Calculated properties

MgCl2 (P42/mnm), +2% biaxial strain in the (001) plane, other dimensions held by PBE => frequency of the lowest Γ-point optical mode (negative values denote imaginary frequencies) 42.09 1/cm, average electronic part of the relative permittivity 2.926, long-wavelength refractive index n<sub>∞</sub> averaged over polarisation directions 1.710, birefringence (n<sub>e</sub> − n<sub>o</sub>) 0.012 [experimental value: unstrained MgCl2 (hexagonal): refractive index = 1.59 (at 589 nm, lower of two listed values)]
perovskite BaSnO<sub>3</sub>, uniaxial strain ε = +1% along [111] by rigid-ion Morse (force field) (remark: without LO-TO splitting) => maximum zone-center phonon frequency (no LO-TO splitting) 666 1/cm [experimental value: BaSnO3 (cubic perovskite, Pm-3m): highest zone-centre phonon = 723 cm⁻¹ (single crystal, LO3 mode, flux-grown, far-IR spectroscopy)]
Ba<sub>2</sub>ZrTiO<sub>6</sub> (#123) by PW91 (remark: doubtful) => electron effective mass m* 0.71 m₀
TaNb2FeC2 (P63/mmc) by PBE => unit-cell parameter a 3.137 Å, unit-cell parameter c 18.20 Å
Fe<sub>2</sub>CoNi (#119), uniaxial strain ε = -2.4% along [110] by PBEsol => DOS within ~0.2 eV of E<sub>F</sub> 0.877 states/eV per atom, mean magnitude of the group velocity on the Fermi surface 2.918 10⁵ m/s, spin polarization near E<sub>F</sub> -41.78 %, highest spin magnetic moment among all atomic sites 2.505 Bohr magnetons, elastic strain energy 5.922 meV atom⁻¹, tension-positive uniaxial stress -7.416 GPa
Eu2Pd3AuSi4 (P-4m2) by PBE+U => cell volume per atom 18.7 Å³/atom
RuPtGeSi (#4), under biaxial strain of -1.5% in the (010) plane by MACE-MPA-0+D3(BJ) (machine-learned potential) => cell volume per atom 13.7 Å³/atom
Rb<sub>3</sub>TaO<sub>8</sub> (#121) by HSE06@PBE => calculated E<sub>g</sub>^dir 5.759 eV